- gas-phase protolysis Ru(C2H5)Cp(CO)2 + HCl → RuCpCl(CO)2 + C2H6: ωB97X-D3(BJ) length of the newly formed Ru–Cl bond in the first product 2.37 Å, Mayer bond order of the new Ru-Cl bond in the first product 0.89, q_Ru (Hirshfeld, product 1) 0.33 e, length of the newly formed H–C bond in the second product 1.10 Å, Mayer bond order of the new H-C bond in the second product 0.98
- neutral Si atom interacting with a neutral Ni atom in vacuum, classical trajectories on the repulsive branch of the lowest potential curve found, at the stated c.m. energy: scalar-relativistic ωB97M-V (remark: not checked against measurements) cross section for momentum transfer at an energy of 100 eV 2.81 Å², cross section for momentum transfer at an energy of 300 eV 1.73 Å², cross section for momentum transfer at an energy of 1000 eV 0.862 Å², cross section for momentum transfer at an energy of 3000 eV 0.400 Å²
- CH3CH(OH)CH2NCH2* → CH3CH(O)CH2NCH2* + H* step on the Ni-terminated δ-Ni2Si(100) slab (axes b < a < c): rev-vdW-DF2 transition-state O–H bond length for the bond being broken 1.61 Å, magnitude of the imaginary vibrational wavenumber at the saddle point, slab kept rigid 719 cm⁻¹, total net Bader charge of the adsorbed species in the TS geometry -0.98 e, ΔE_ZPE‡ for the forward reaction -0.18 eV
- In-Zn-O in the amorphous phase (In:Zn at. ratio 1:3), O atom (bonded to 1 In and 3 Zn; 3.98 Å from the defect) at interstitial H (charge -1; as a hydroxyl; nearest metals Zn at 2.6 Å, In at 2.7 Å, In at 2.8 Å, Zn at 2.9 Å and Zn at 2.9 Å): DFT-r2SCAN (remark: not checked against measurements; a learned potential made the glass; it may ionize in a larger cell; metals trap two of the electrons, and in HSE06 such forms are almost never as stable as charge +1; without the cell's charged background, about 0.2 eV higher per unit of positive charge; with the core hole its sign may differ) O 1s binding energy shift without final-state effects, relative to the O average in the defect-free film 0.47 eV, O 1s binding energy shift in the initial-state approximation, relative to the same atom without the defect -0.08 eV
- fourth transition state in the aqueous cleavage of the Si-N bond of Si(SiH3)(NH2)2-NHSiH3 (a cluster model of silicon-rich nitride) by HF, 3 further explicit waters, etchant at 1 mol/L, associative path; at this point: H transfer: ωB97M-V/SMD//B3LYP-D4 WBI(Si–N_leaving) 0.51, central Si atomic charge (IAO) 1.47 e, partial charge on the leaving nitrogen from intrinsic atomic orbital analysis -1.02 e
- TiCl4 adsorbed on a free monolayer of WSe2, coverage 0.66 per nm², intact: ωB97M-V//r2SCAN+rVV10 (remark: not checked against measurements) energy of adsorption, negative when adsorption is favorable -0.51 eV
- polar Pca2₁ HfO2 containing Sm on 6.25% of cation sites together with compensating O-site vacancies on 1.56% of O sites, stress-free, Hf30Sm2O63 SQS supercell, one configuration: DFT-HSE06 (remark: not checked against measurements) isotropic aggregate bulk modulus, (K_V + K_R)/2 207 GPa, VRH shear modulus 106 GPa
- near-interface V_O for SiO2 on the polar c-plane faces of 4H-SiC, SiO2/4H-SiC interface #2 (C-face, (000-1)), 1.7 Å on the amorphous SiO2 side, bonded to 2 Si: HISS (remark: one site in one model; one charge is only metastable; the same calculation in HSE06 missed its lab check) (-1/-2) charge transition level above the VBM of 4H-SiC 3.88 eV
- dissociation of adsorbed SiCl2F2 into SiClF2* and Cl* on Si-terminated NbSi2(10-12): rev-vdW-DF2 (remark: not checked against measurements) Δ_rE for separately adsorbed species -1.07 eV
- the gas-phase dissociative ionization e⁻ + Mo(NtBu)2Cl → Mo(NtBu)2 + Cl⁺ + 2 e⁻: PBE0-D3(BJ)//ωB97X-D3(BJ) (remark: not checked against measurements; a ground state's spin is unsure) thermochemical threshold E_th(0 K) 17.72 eV
- gas-phase reaction Al(acnac)3 → Al(acnac)2 + acnac, acnac: 4-methylamino-3-penten-2-onato: a collision-limit estimate on ωB97M-V//PBE0-D3(BJ) (remark: not checked against measurements; the program warned about an electronic state) upper limit of log10 k∞ (k∞ in s⁻¹) at 200 °C -25.8, upper limit of log10 k∞ (k∞ in s⁻¹) at 300 °C -17.4, upper limit of log10 k∞ (k∞ in s⁻¹) at 400 °C -11.6
- SiO2 on Si(111), O atom (bonded to 2 Si at 1.60 to 1.75 Å with an angle of 116°; 2.3 Å from the defect's centre; 1.0 Å into the amorphous SiO2 from the interface) at interstitial H (charge -1; 0.6 Å into the amorphous SiO2 from the interface) in a stack: PBEsol ΔSCF on HSE06 geometries (remark: atoms' shifts narrowly missed their lab check; one small model of the interface) ΔE_B(O 1s) referenced to the average line position inside the a-SiO2 layer without the defect -2.30 eV, initial-state contribution to the O 1s core-level shift relative to the mean line position inside defect-free amorphous SiO2 -1.02 eV, final-state relaxation component of the oxygen 1s photoemission shift from the average line inside the amorphous SiO2 before the defect is introduced -1.28 eV